{"compound": "PbMgF6", "space_group": "R-3", "system": "electrons as charge carriers", "method": "r2SCAN + SOC", "thermoelectric power at 600 K and a carrier density of 1e+18 cm⁻³ [uV/K]": -563, "thermoelectric power at 600 K and a carrier density of 1e+19 cm⁻³ [uV/K]": -366, "thermoelectric power at 600 K and a carrier density of 1e+20 cm⁻³ [uV/K]": -180, "thermoelectric power at 600 K and a carrier density of 1e+21 cm⁻³ [uV/K]": -54}
{"compound": "Cu2CdSiSe4", "space_group": "I-42m", "system": "electrons as charge carriers", "method": "HSE06 + SOC", "thermoelectric power at 600 K and a carrier density of 1e+18 cm⁻³ [uV/K]": -334, "thermoelectric power at 600 K and a carrier density of 1e+19 cm⁻³ [uV/K]": -155, "thermoelectric power at 600 K and a carrier density of 1e+20 cm⁻³ [uV/K]": -51}
{"compound": "alpha-cristobalite aluminium orthophosphate", "system": "free holes", "method": "r2SCAN + SOC", "thermoelectric power at 600 K and a carrier density of 1e+18 cm⁻³ [uV/K]": 784, "thermoelectric power at 600 K and a carrier density of 1e+19 cm⁻³ [uV/K]": 586, "thermoelectric power at 600 K and a carrier density of 1e+20 cm⁻³ [uV/K]": 390, "thermoelectric power at 600 K and a carrier density of 1e+21 cm⁻³ [uV/K]": 212}
{"compound": "BaPtSi", "space_group": "P2_13", "system": "electrons as charge carriers", "method": "r2SCAN + SOC", "remark": "The undoped crystal's own electrons and holes change the coefficient by 10 μV/K or more up to 10²¹ per cm³ at 300 K, up to 10²¹ at 600 K and up to 10²¹ at 900 K, and the second set's often at heavier doping and lower temperature too. Those values, of which some even have their sign reversed, hang on the overlap, and on giving electrons and holes the same relaxation time. HSE06 gives these bands no gap", "thermoelectric power at 600 K and a carrier density of 1e+18 cm⁻³ [uV/K]": 10, "thermoelectric power at 600 K and a carrier density of 1e+19 cm⁻³ [uV/K]": 10, "thermoelectric power at 600 K and a carrier density of 1e+20 cm⁻³ [uV/K]": 9, "thermoelectric power at 600 K and a carrier density of 1e+21 cm⁻³ [uV/K]": 7}